{"compound": "monoclinic hafnium oxide", "space_group": "#14", "system": "aluminum substituting for hafnium adjacent to strontium substituting for hafnium, charge -3, atom: Sr with 7 O at 2.29 to 2.56 Å, part of the defect", "method": "r2SCAN meta-GGA", "QTAIM atomic charge of Sr in the ground state [e]": 1.58}
{"compound": "single Sr atom on freestanding 1T-PtSe2 monolayer with one Se vacancy in the top Se layer", "system": "adsorbed from below", "method": "r2SCAN+rVV10", "Bader charge on the Sr atom [e]": 1.51, "Hirshfeld atomic spin moment, Sr [Bohr magnetons]": 0.00, "total spin moment of the cell [Bohr magnetons]": 0.0, "minimum Sr–Se distance [Å]": 2.87, "minimum Sr–Pt distance [Å]": 3.05}